Relaxed structures from a DFT study of interstitial O near the interface of amorphous HfO2 on amorphous Al2O3

They can include metastable forms and reference structures, such as a clean host or a free molecule. Learned potentials proposed many of the starting structures, and made any amorphous part.

A periodic cell (Al52Hf40O159), relaxed in r2SCAN:
251
Lattice="11 0 0 0 11 0 0 0 23.3476" pbc="T T T"
Al 3.315 7.19 0.026
O 0.73 4.534 0.135
O 6.308 0.054 0.295
Hf 0.022 6.578 0.255
Hf 1.281 9.55 0.328
O 2.439 0.226 0.51
Hf 4.666 2.456 0.524
O 9.608 3.047 0.514
O 3.77 5.479 0.538
O 7.014 7.284 0.619
Hf 8.087 1.764 0.773
Hf 4.674 9.986 1.109
O 1.729 7.643 1.175
O 9.941 8.159 1.209
Hf 8.024 8.952 1.192
O 4.427 7.858 1.348
O 8.528 10.934 1.528
O 7.464 5.021 1.552
O 0.993 1.95 1.672
Hf 5.404 5.912 1.855
O 4.446 1.172 1.972
O 5.08 3.809 1.993
O 10.182 5.618 1.998
Hf 0.07 3.766 2.139
O 6.272 9.602 2.307
O 0.875 9.898 2.323
O 7.076 1.763 2.648
O 3.428 9.969 2.649
Hf 2.365 0.756 2.747
O 1.643 4.417 3.043
Hf 2.908 8.018 3.107
Hf 10.681 8.388 3.156
Hf 8.455 5.274 3.284
O 3.93 6.308 3.345
O 8.531 9.077 3.272
O 9.566 3.498 3.53
O 6.654 6.494 3.487
Hf 7.407 10.923 3.533
Hf 5.343 2.652 3.697
O 1.198 7.212 3.727
O 3.532 1.826 4.125
O 9.456 6.937 4.169
O 7.109 3.991 4.34
O 1.303 0.879 4.443
O 9.048 0.626 4.491
O 4.526 4.235 4.629
Hf 2.615 5.147 4.604
Hf 7.544 7.923 4.783
O 3.262 8.605 4.956
O 10.809 9.191 4.977
O 6.501 1.549 5.128
Hf 8.445 2.56 5.058
O 6.709 9.842 5.204
Hf 10.815 0.125 5.491
O 1.933 3.496 5.564
Hf 5.72 5.566 5.649
O 7.748 6.059 5.794
O 5.762 7.602 5.796
O 1.327 6.01 6.043
O 4.224 0.253 6.063
Hf 2.668 1.626 6.11
O 10.035 5.022 6.08
Hf 10.531 7.14 6.076
Hf 4.654 9.268 6.132
O 10.324 2.122 6.212
O 8.734 8.459 6.292
O 3.818 5.901 6.455
O 1.442 0.017 6.837
O 8.082 3.156 6.923
O 4.359 2.805 6.997
Hf 0.62 4.091 6.991
Hf 5.663 1.228 7.212
O 0.921 8.198 7.299
Hf 7.887 9.822 7.438
O 9.891 10.625 7.377
O 7.722 0.812 7.505
O 6.259 5.003 7.525
Hf 8.424 5.085 7.494
Hf 2.527 6.925 7.668
O 1.614 2.418 7.827
O 5.844 10.128 7.795
O 9.701 6.786 7.883
O 3.691 8.675 7.866
Hf 9.415 1.782 8.09
Hf 0.627 9.924 8.35
O 10.059 3.798 8.422
O 1.504 5.291 8.391
Hf 4.873 4.027 8.639
O 3.845 0.786 8.653
O 5.993 2.344 8.945
O 4.1 5.898 9.297
O 8.313 9.179 9.253
O 10.976 0.81 9.358
O 8.332 5.468 9.54
Hf 4.269 9.935 9.451
Hf 2.196 1.65 9.607
O 3.171 3.506 9.688
O 2.1 10.331 9.741
Hf 9.409 7.322 9.832
O 2.173 7.294 9.915
O 10.949 8.694 9.9
O 8.844 2.177 9.989
O 5.764 8.449 10.029
Hf 2.157 5.223 10.291
Hf 9.561 4.053 10.515
O 5.816 10.939 10.472
O 0.758 3.784 10.553
O 5.596 3.99 10.787
Hf 5.579 1.891 10.893
Hf 4.522 7.122 10.871
O 10.503 6.047 10.997
Hf 7.249 9.592 11.013
O 3.693 1.488 11.24
O 3.602 8.931 11.237
Hf 10.175 0.841 11.284
Hf 1.492 8.876 11.336
O 8.365 7.868 11.47
O 1.262 1.446 11.584
O 8.234 0.265 11.743
O 8.232 4.429 12.046
O 3.186 5.946 12.008
O 6.127 6.491 12.019
O 10.14 2.692 12.113
Al 6.501 4.75 12.052
O 10.961 10.108 12.091
Al 0.846 3.172 12.221
Al 2.72 1.212 12.725
O 6.458 2.081 12.702
Al 10.718 6.272 12.757
O 1.091 7.446 12.823
Al 7.471 7.335 12.956
O 6.825 9.094 12.966
O 0.608 4.77 13.096
O 2.112 10.456 13.2
Al 8.106 1.321 13.315
O 2.227 2.919 13.346
O 4.229 0.653 13.649
O 9.044 6.339 13.553
Al 2.718 6.612 13.623
O 9.802 0.717 13.676
O 6.561 4.594 13.845
Al 0.325 10.662 13.853
Al 8.349 4.535 13.965
O 3.514 8.197 13.998
Al 5.614 1.542 14.201
O 8.613 2.8 14.291
Al 3.557 10.019 14.251
O 7.009 0.464 14.517
O 4.347 5.87 14.486
Al 6.821 9.697 14.64
Al 1.503 4.087 14.663
O 6.732 7.307 14.727
O 0.855 1.201 14.859
Al 10.205 2.109 14.899
Al 4.876 7.537 15.014
Al 5.368 4.616 15.121
O 1.918 5.838 15.066
O 10.817 9.627 15.197
O 10.818 3.8 15.342
O 5.163 9.502 15.28
O 5.215 2.813 15.381
O 8.218 9.165 15.594
O 8.402 5.193 15.786
O 3.041 10.799 15.769
Al 8.197 7.287 15.865
Al 2.176 1.342 16.022
O 2.39 3.201 15.974
O 9.972 7.064 16.188
O 9.648 1.204 16.313
Al 9.323 10.403 16.32
Al 10.227 5.17 16.426
Al 0.048 8.439 16.485
O 4.314 7.359 16.684
Al 2.24 6.25 16.803
O 5.838 4.884 16.878
Al 4.339 10.304 16.982
O 1.617 7.918 17.141
Al 5.493 2.414 17.151
O 5.264 0.745 17.282
Al 7.626 4.66 17.333
O 7.242 2.843 17.378
O 0.697 5.505 17.357
O 7.368 7.161 17.479
Al 8.513 1.643 17.556
O 10.338 9.676 17.615
O 8.02 10.96 17.581
O 2.438 1.555 17.734
Al 2.503 3.394 17.769
Al 5.626 7.631 17.804
O 9.558 4.37 17.926
O 3.17 5.189 17.891
O 5.543 9.352 18.019
O 2.955 10.075 18.19
O 4.373 3.172 18.396
Al 4.88 4.994 18.439
Al 2.121 8.656 18.674
Al 6.922 10.211 18.685
O 1.141 3.56 18.948
Al 0.129 5.072 19.042
O 9.164 2.03 19.125
O 7.61 5.126 19.082
Al 2.648 0.519 19.229
O 5.326 6.596 19.169
Al 10.686 10.36 19.216
Al 8.017 6.959 19.277
O 0.826 0.635 19.547
O 9.745 6.847 19.505
O 7.679 8.833 19.519
Al 8.811 3.822 19.577
O 0.681 8.981 19.664
O 3.066 7.933 19.943
O 6.743 0.433 20.028
O 1.121 6.262 19.974
Al 0.96 2.317 20.193
O 5.333 4.448 20.244
O 2.715 2.005 20.277
Al 3.95 3.22 20.36
O 9.444 10.72 20.386
Al 8.305 1.258 20.522
Al 0.006 7.562 20.466
O 3.751 10.663 20.516
O 10.244 4.225 20.552
O 7.827 3.014 20.837
Al 2.696 6.331 20.782
Al 5.721 6.099 20.968
O 7.274 6.982 21.03
Al 5.287 0.334 21.095
O 2.984 4.554 21.125
Al 3.99 8.909 21.142
Al 7.268 8.725 21.242
O 5.076 2.218 21.314
O 5.679 9.432 21.462
Al 6.366 3.482 21.593
O 4.34 6.994 21.718
O 0.464 2.425 21.913
Al 9.561 10.571 22.139
O 0.045 8.114 22.176
O 8.547 1.002 22.282
Al 10.334 3.869 22.37
O 6.379 5.087 22.377
O 1.946 6.386 22.433
O 8.389 9.28 22.5
O 9.421 5.567 22.721
O 3.163 8.992 22.788
O 5.069 0.438 22.933
Al 2.491 4.615 22.897
O 0.092 10.945 22.886
O 2.816 2.857 23.237
Al 1.337 1.574 23.274
O 6.567 2.725 23.257
Al 7.74 5.782 23.282

A periodic cell (Al52Hf40O159), relaxed in r2SCAN:
251
Lattice="11 0 0 0 11 0 0 0 23.3476" pbc="T T T"
Al 7.767 5.713 0.001
Al 3.287 7.167 0.006
O 0.728 4.512 0.136
Hf 0.035 6.545 0.225
Hf 4.637 2.325 0.411
Hf 1.093 9.478 0.361
O 9.636 3.054 0.502
O 3.743 5.449 0.512
O 2.33 0.136 0.565
O 7.15 7.232 0.695
O 6.388 10.059 0.653
Hf 8.139 1.805 0.803
Hf 4.341 10.048 0.865
O 10.095 8.271 1.132
Hf 8.089 8.931 1.115
O 1.728 7.599 1.16
O 4.39 7.85 1.3
O 7.472 4.923 1.588
O 8.594 10.984 1.59
O 0.965 1.945 1.684
Hf 5.343 5.825 1.844
O 4.371 1.145 1.947
O 5.048 3.773 1.973
O 10.177 5.663 1.999
Hf 0.07 3.779 2.143
O 6.224 9.752 2.099
O 0.834 9.863 2.377
O 7.031 1.752 2.609
O 3.388 9.949 2.647
Hf 2.337 0.732 2.765
O 1.634 4.408 3.052
Hf 2.901 8.005 3.057
Hf 10.666 8.321 3.164
O 8.485 9.021 3.2
Hf 8.425 5.259 3.316
O 3.91 6.282 3.308
O 9.562 3.497 3.542
O 6.608 6.452 3.495
Hf 7.479 10.959 3.479
Hf 5.308 2.645 3.661
O 1.199 7.17 3.706
O 3.512 1.826 4.126
O 9.43 6.935 4.201
O 7.107 3.969 4.363
O 9.044 0.611 4.542
O 1.286 0.873 4.472
O 4.52 4.236 4.614
Hf 2.603 5.172 4.604
Hf 7.475 7.922 4.743
O 6.398 9.752 4.745
O 3.23 8.536 4.942
O 10.794 9.152 4.99
O 6.523 1.539 5.14
Hf 8.44 2.557 5.101
Hf 10.818 0.094 5.521
O 1.928 3.519 5.574
Hf 5.716 5.555 5.654
O 7.743 6.059 5.788
O 5.757 7.586 5.859
O 1.314 6.044 6.048
Hf 4.646 9.281 6.021
O 4.211 0.27 6.067
Hf 2.663 1.639 6.109
O 10.039 5.064 6.14
Hf 10.52 7.168 6.098
O 10.328 2.113 6.23
O 8.6 8.602 6.228
O 3.806 5.879 6.454
O 1.452 0.016 6.855
O 4.369 2.81 6.99
O 8.095 3.174 6.952
Hf 0.633 4.113 7.011
Hf 5.682 1.234 7.184
O 0.916 8.204 7.323
O 9.925 10.614 7.423
O 7.755 0.814 7.513
O 6.268 5.011 7.537
Hf 8.416 5.116 7.511
Hf 7.937 9.826 7.589
Hf 2.551 6.951 7.659
O 5.896 10.115 7.686
O 1.621 2.431 7.836
O 3.701 8.699 7.832
O 9.597 6.919 7.874
Hf 9.444 1.795 8.111
O 10.072 3.81 8.442
O 1.493 5.332 8.402
Hf 0.66 9.925 8.381
O 3.869 0.784 8.648
Hf 4.883 4.023 8.634
O 6.01 2.345 8.927
O 4.118 5.898 9.29
O -0.001 0.82 9.379
O 8.401 9.241 9.381
Hf 4.285 9.927 9.415
Hf 2.22 1.653 9.609
O 8.368 5.487 9.558
O 3.179 3.517 9.683
O 2.132 10.344 9.758
O 2.235 7.317 9.925
Hf 9.432 7.332 9.879
O 10.997 8.681 9.931
O 8.858 2.18 10.011
O 5.797 8.45 10.005
Hf 2.18 5.235 10.289
O 5.854 10.941 10.416
Hf 9.585 4.057 10.531
O 0.78 3.796 10.562
O 5.618 3.984 10.778
Hf 5.615 1.888 10.878
Hf 4.537 7.135 10.857
O 10.528 6.049 11.015
Hf 7.244 9.601 11.069
O 3.725 1.502 11.231
O 3.647 8.957 11.234
Hf 10.187 0.848 11.302
Hf 1.529 8.894 11.364
O 8.374 7.868 11.505
O 1.288 1.452 11.583
O 8.236 0.274 11.768
O 3.208 5.951 12.002
O 6.136 6.491 12.018
O 10.168 2.7 12.127
O 8.242 4.428 12.05
Al 6.51 4.748 12.051
O 10.976 10.118 12.102
Al 0.876 3.177 12.226
Al 2.747 1.215 12.714
O 6.47 2.086 12.701
Al 10.741 6.273 12.776
O 1.111 7.451 12.829
Al 7.474 7.322 12.977
O 6.817 9.089 12.996
O 0.639 4.774 13.101
O 2.126 10.457 13.194
Al 8.112 1.328 13.33
O 2.252 2.914 13.354
O 4.257 0.639 13.621
O 9.062 6.329 13.563
Al 2.737 6.609 13.62
O 9.808 0.724 13.683
O 6.569 4.592 13.846
Al 0.332 10.67 13.865
Al 8.358 4.537 13.972
O 3.53 8.2 13.984
Al 5.618 1.55 14.193
Al 3.575 10.02 14.239
O 8.618 2.804 14.299
O 7.011 0.474 14.529
O 4.357 5.87 14.473
Al 1.513 4.098 14.667
O 6.737 7.292 14.735
Al 6.819 9.711 14.661
O 0.857 1.207 14.867
Al 10.21 2.114 14.908
Al 4.881 7.535 15.01
Al 5.371 4.617 15.118
O 1.935 5.847 15.064
O 10.816 9.632 15.199
O 10.823 3.807 15.338
O 5.164 9.499 15.287
O 5.205 2.811 15.377
O 8.216 9.169 15.602
O 3.062 10.83 15.742
O 8.406 5.195 15.791
Al 8.193 7.292 15.881
Al 2.186 1.359 16.014
O 2.4 3.215 15.973
O 9.966 7.068 16.197
O 9.644 1.21 16.324
Al 9.307 10.411 16.336
Al 10.232 5.178 16.426
Al 0.037 8.446 16.487
O 4.29 7.351 16.673
Al 2.263 6.263 16.8
O 5.836 4.897 16.869
Al 4.323 10.314 16.976
Al 5.489 2.413 17.148
O 1.601 7.916 17.137
O 5.272 0.742 17.302
O 7.232 2.852 17.345
Al 7.621 4.661 17.326
O 0.717 5.495 17.34
O 7.344 7.178 17.476
Al 8.493 1.652 17.554
O 10.325 9.684 17.618
O 7.995 10.973 17.586
O 2.469 1.566 17.722
Al 2.521 3.405 17.765
Al 5.6 7.643 17.799
O 9.576 4.382 17.932
O 3.18 5.193 17.899
O 5.505 9.358 18.013
O 2.911 10.077 18.14
O 4.394 3.184 18.401
Al 4.896 5.008 18.445
Al 2.095 8.664 18.664
Al 6.858 10.259 18.689
O 1.159 3.546 18.941
Al 0.147 5.045 19.017
O 9.094 2.064 19.13
O 7.603 5.129 19.066
Al 2.654 0.515 19.204
O 5.318 6.613 19.166
Al 10.673 10.382 19.213
Al 7.981 6.987 19.27
O 0.83 0.647 19.523
O 9.702 6.893 19.499
O 7.634 8.874 19.505
Al 8.812 3.851 19.586
O 0.663 8.999 19.665
O 1.099 6.265 19.945
O 3.046 7.92 19.914
O 6.682 0.464 20.053
Al 0.99 2.309 20.193
O 2.743 1.996 20.268
Al 3.968 3.231 20.346
O 5.344 4.477 20.255
Al 10.985 7.564 20.44
O 3.741 10.635 20.439
O 9.429 10.796 20.368
Al 8.241 1.289 20.534
O 10.266 4.241 20.535
Al 2.672 6.32 20.758
O 7.874 3.066 20.91
Al 5.705 6.114 20.985
O 7.241 6.999 21.01
O 2.971 4.543 21.102
Al 3.958 8.911 21.103
Al 5.209 0.357 21.167
Al 7.23 8.742 21.221
O 5.099 2.279 21.32
O 5.639 9.435 21.474
Al 6.382 3.506 21.632
O 4.305 6.995 21.709
O 0.445 2.404 21.898
Al 9.517 10.601 22.104
O 0.059 8.083 22.153
O 8.415 0.954 22.316
Al 10.34 3.863 22.342
O 6.372 5.106 22.424
O 1.923 6.349 22.412
O 8.44 9.241 22.423
O 9.422 5.534 22.716
O 3.06 8.985 22.747
O 4.751 0.488 22.869
Al 2.482 4.575 22.877
O 0.024 10.963 22.893
O 2.769 2.812 23.212
Al 1.298 1.546 23.285
O 6.58 2.68 23.281

A periodic cell (Al52Hf40O159), relaxed in r2SCAN:
251
Lattice="11 0 0 0 11 0 0 0 23.3476" pbc="T T T"
O 0.757 4.57 0.143
Hf 0.022 6.629 0.289
O 2.524 0.359 0.395
Hf 4.658 2.128 0.416
Hf 1.431 9.636 0.414
O 9.655 3.092 0.533
O 3.856 5.409 0.539
Hf 8.186 1.792 0.779
O 7.106 6.653 0.947
Hf 4.817 9.829 0.966
O 9.738 8.012 1.24
Hf 7.958 9.018 1.165
O 4.38 7.676 1.444
O 1.36 7.76 1.436
O 7.473 5.25 1.465
O 8.492 10.916 1.467
O 1.049 1.977 1.672
O 5.098 3.651 1.924
O 4.491 1.01 2.024
O 10.178 5.589 2.036
Hf 5.28 5.71 2
Hf 0.121 3.786 2.158
O 3.13 9.792 2.181
O 0.658 10.121 2.277
O 6.233 9.769 2.355
O 7.138 1.759 2.615
Hf 2.39 0.722 2.693
Hf 10.727 8.434 3.032
O 1.675 4.499 3.053
Hf 2.904 7.963 3.105
O 8.501 9.11 3.278
Hf 8.567 5.334 3.424
O 9.614 3.504 3.532
O 3.927 6.261 3.46
O 6.679 6.466 3.518
Hf 5.366 2.578 3.646
Hf 7.428 10.948 3.576
O 1.205 7.319 3.944
O 3.556 1.794 4.105
O 9.506 6.998 4.151
O 7.159 3.968 4.272
O 1.371 0.844 4.432
O 9.113 0.652 4.452
O 4.596 4.192 4.59
Hf 2.658 5.084 4.675
O 3.471 8.858 4.737
Hf 7.594 7.941 4.786
O 10.786 9.203 4.934
Hf 8.492 2.561 5.045
O 6.561 1.515 5.087
O 6.779 9.848 5.276
Hf 10.856 0.113 5.452
O 1.949 3.44 5.559
Hf 5.776 5.556 5.6
O 7.826 5.999 5.685
O 5.822 7.59 5.815
O 10.09 4.998 5.989
Hf 10.667 7.184 5.993
O 4.29 0.269 6.089
Hf 2.703 1.585 6.096
O 1.387 5.954 6.099
Hf 4.741 9.282 6.14
O 10.37 2.117 6.204
O 8.769 8.403 6.32
O 3.868 5.897 6.438
O 1.485 0.003 6.821
O 8.118 3.161 6.9
O 4.419 2.822 6.993
Hf 0.646 4.076 6.997
Hf 5.713 1.244 7.228
O 1.024 8.204 7.261
O 9.933 10.608 7.347
Hf 8.505 5.096 7.442
Hf 7.933 9.818 7.417
O 7.772 0.814 7.48
O 6.326 5.027 7.484
Hf 2.589 6.893 7.712
O 1.655 2.402 7.827
O 9.828 6.752 7.839
O 3.736 8.669 7.837
O 5.891 10.143 7.818
Hf 9.462 1.768 8.07
Hf 0.668 9.918 8.334
O 10.093 3.801 8.396
O 1.543 5.266 8.418
Hf 4.945 4.044 8.62
O 3.899 0.803 8.677
O 6.05 2.353 8.948
O 8.35 9.166 9.236
O 10.997 0.791 9.342
O 4.143 5.9 9.278
Hf 4.3 9.938 9.447
O 8.37 5.478 9.488
Hf 2.225 1.652 9.614
O 3.237 3.494 9.677
O 2.133 10.333 9.724
Hf 9.447 7.309 9.788
O 2.244 7.276 9.93
O 0.004 8.671 9.874
O 8.879 2.178 9.958
O 5.778 8.449 10.025
Hf 2.21 5.182 10.301
O 0.8 3.76 10.55
Hf 9.576 4.055 10.496
O 5.828 10.936 10.493
O 5.623 3.998 10.772
Hf 5.574 1.895 10.888
Hf 4.521 7.135 10.87
O 10.52 6.031 10.979
Hf 7.279 9.581 10.996
O 3.618 8.947 11.246
Hf 10.182 0.84 11.27
O 3.694 1.49 11.265
Hf 1.506 8.878 11.344
O 8.392 7.85 11.441
O 1.262 1.432 11.583
O 8.241 0.27 11.72
O 8.243 4.434 12.015
Al 6.517 4.767 12.032
O 3.215 5.925 12.022
O 6.138 6.506 12.006
O 10.136 2.695 12.084
O 10.959 10.096 12.078
Al 0.84 3.158 12.224
Al 2.715 1.203 12.738
O 6.441 2.072 12.699
Al 10.728 6.26 12.741
O 1.105 7.429 12.808
Al 7.495 7.333 12.941
O 6.874 9.09 12.957
O 0.594 4.75 13.104
O 2.098 10.453 13.206
Al 8.099 1.322 13.297
O 2.201 2.894 13.363
O 9.056 6.328 13.54
Al 2.735 6.594 13.638
O 4.2 0.663 13.698
O 9.802 0.729 13.654
O 6.577 4.625 13.82
Al 0.302 10.658 13.854
Al 8.358 4.541 13.955
O 3.501 8.19 14.012
Al 5.607 1.54 14.221
O 8.609 2.806 14.272
Al 3.537 10.009 14.268
O 7.014 0.462 14.503
O 4.348 5.888 14.51
Al 6.823 9.698 14.63
Al 1.482 4.058 14.675
O 6.741 7.307 14.724
O 0.815 1.179 14.905
Al 10.171 2.09 14.929
Al 4.883 7.557 15.03
Al 5.404 4.651 15.113
O 1.903 5.815 15.072
O 10.786 9.615 15.181
O 5.24 2.865 15.35
O 5.164 9.502 15.256
O 10.799 3.787 15.374
O 8.189 9.165 15.624
O 8.38 5.198 15.793
O 2.994 10.727 15.799
Al 8.192 7.285 15.871
Al 2.165 1.299 16.033
O 2.376 3.171 15.977
O 9.965 7.067 16.169
O 9.529 1.18 16.315
Al 10.191 5.168 16.433
Al 9.268 10.383 16.377
Al 0.045 8.44 16.459
O 4.376 7.406 16.713
Al 2.17 6.231 16.806
O 5.849 4.914 16.886
Al 4.366 10.287 16.981
O 5.23 0.775 17.104
Al 5.468 2.437 17.114
O 1.621 7.926 17.125
O 7.208 2.857 17.439
Al 7.623 4.69 17.383
O 0.633 5.547 17.391
O 7.421 7.163 17.521
Al 8.431 1.599 17.609
O 10.345 9.661 17.613
O 2.39 1.525 17.741
O 8.018 10.894 17.728
Al 2.486 3.362 17.767
Al 5.677 7.658 17.833
O 9.488 4.396 17.937
O 3.132 5.206 17.881
O 5.61 9.384 18.034
O 3.008 10.071 18.244
O 4.322 3.165 18.325
Al 4.833 4.99 18.399
Al 2.124 8.659 18.658
O 1.098 3.583 18.91
Al 6.96 10.117 18.898
O 9.156 2.028 19.139
Al 0.099 5.11 19.078
O 7.611 5.164 19.192
O 5.369 6.578 19.169
Al 10.679 10.359 19.209
Al 2.607 0.534 19.253
Al 8.07 6.983 19.318
O 9.786 6.807 19.54
O 0.79 0.652 19.552
Al 8.798 3.8 19.592
O 7.67 8.713 19.73
O 0.682 8.979 19.658
O 3.033 7.913 19.952
O 6.735 0.489 20.089
O 1.109 6.236 20.079
O 2.661 2.063 20.242
Al 0.899 2.353 20.165
O 5.292 4.376 20.162
Al 3.902 3.236 20.397
O 9.449 10.72 20.382
O 10.248 4.189 20.542
Al 0.022 7.578 20.506
Al 8.324 1.235 20.554
O 3.603 10.746 20.618
Al 2.689 6.336 20.844
O 7.84 2.989 20.877
Al 5.731 5.992 20.883
O 5.596 9.446 21.023
Al 3.91 8.987 21.064
Al 5.246 0.295 21.169
O 2.965 4.572 21.174
O 7.302 6.914 21.311
O 4.986 2.201 21.406
Al 6.353 3.351 21.625
Al 7.106 8.706 21.561
O 4.403 6.906 21.655
O 0.463 2.453 21.911
Al 9.653 10.541 22.132
O 0.08 8.107 22.205
O 8.597 0.963 22.319
O 6.339 4.954 22.303
Al 10.379 3.898 22.371
O 8.547 9.243 22.496
O 2.052 6.458 22.574
O 9.464 5.548 22.658
Al 7.753 5.86 22.763
O 3.269 8.91 22.801
O 0.194 10.93 22.863
O 5.283 0.271 22.974
Al 2.527 4.609 22.951
Al 1.369 1.629 23.242
O 6.598 2.621 23.295
O 2.852 2.868 23.25
Al 3.606 7.111 23.268
O 6.322 8.716 23.325
